Computed values

Crystal; Symmetry; Case; Functional; Remark; ³⁵Cl isotropic hyperfine coupling constant [MHz]; A_aniso(³⁵Cl) (A∥ = A_iso + 2A_aniso) [MHz]
alpha-aluminium oxide; R-3c; pair made of oxygen-site chlorine and oxygen-site chlorine, charge +1, spin 1/2, about C1 symmetry, nucleus: Cl with 3 Al at 2.13 to 2.31 Å, part of the defect, 2.79 Å from the atom with the most spin; r²SCAN on HSE06 geometries; "this charge is never the stable one; the isotropic part lacks core polarization; in a test radical the isotropic part was over 25% off the all-electron value"; 2.08; 0.13
monoclinic ZrO2; P21/c; Cl on O's site next to Hf on Zr's site, charge 0, spin 1/2, on the O site with 3 Zr at a mean 2.09 Å, about C1 symmetry, nucleus: Cl with 1 Hf at 2.42 Å, 2 Zr at 2.44 to 2.59 Å and 3 O at 2.65 to 2.70 Å, part of the defect, 2.44 Å from the atom with the most spin; r²SCAN on HSE06 geometries; "the isotropic part lacks core polarization; in a test radical the isotropic part was over 25% off the all-electron value"; -1.82; 0.35